DFT-PBE gives CdAg [No. 187] (1/1 superlattice) a calculated density of 9.333 g cm⁻³, an average nearest-neighbor distance of 2.981 Å, an a of 3.074 Å, a lattice parameter c of 4.789 Å, an average distance from Cd to its 12 nearest neighbors of 3.027 Å and an average distance from Ag to its 12 nearest neighbors of 3.027 Å. DFT-r2SCAN predicts that NaAgSe [No. 123] (2/2 superlattice) has a formation energy per atom of -0.67 eV per atom. DFT-PBE predicts that Li2TaNbO6 [No. 146] has a formation energy per atom of -2.65 eV per atom. DFT (LDA) gives a sheet of GeC (two layers, turned 180°, C over a hollow) an EA of 4.24 eV. DFT-r2SCAN gives CdZnSeS [No. 115] (2/2 superlattice) an average electron effective mass of 0.13 m0. r2SCAN+D3(BJ) predicts that HfZrCl8 [No. 3] (1/1 superlattice) (remark: doubtful) has an average electron effective mass of 6.06 m0. DFT-PBE gives InNaO [No. 123] a calculated density of 4.858 g cm⁻³, an average nearest-neighbor distance of 2.305 Å, an a of 3.419 Å, a lattice parameter c of 4.497 Å and an average distance from Na to its 4 nearest neighbors of 2.418 Å. DFT-PBEsol gives Cd2SSe [P-4m2] an average volume per atom of 26.5 Å3/atom. DFT (LDA) predicts that Ta4NbVN6 [P-6] (1 + 1 superlattice) has an electronic DOS in a window of about ±0.4 eV centered on the Fermi energy of 0.164 states/eV per atom. RPBE predicts that CsVBr3 [No. 194] (remark: not the ground state; doubtful: it includes the strain energy of another functional's geometry) has a formation energy per atom of -1.50 eV per atom. GFN1-xTB (tight binding) predicts that AlGaP2 [No. 115] (2/2 superlattice) has a GH of 37.65 GPa, an E_Hill of 95.70 GPa, a νH of 0.271, an empirical Vickers hardness estimate of 5.685 GPa, a longitudinal wave velocity of the polycrystalline aggregate of 6.317 km/s and a polycrystalline transverse sound velocity of 3.541 km/s. mBJ gives SnHfO4 [No. 65] an average electron effective mass of 0.41 m0. DFT-PBEsol gives hexagonal close-packed Pd (remark: doubtful) an electronic DOS in a window of about ±0.4 eV centered on the Fermi energy of 1.724 states/eV per atom. DFT-PBEsol gives In2GaAlAs2P2 [Pm] (2 + 2 superlattice) an average distance from P to its 4 nearest neighbors of 2.463 Å and an average distance from As to its 4 nearest neighbors of 2.536 Å. DFT (LDA) gives an ultrathin sheet of HfSe2 an ionization energy of 5.70 eV. DFT-PBEsol gives Fe2CuPtNi4 [No. 10] (1/1 superlattice) a net magnetic moment μ of 1.06 μB per atom.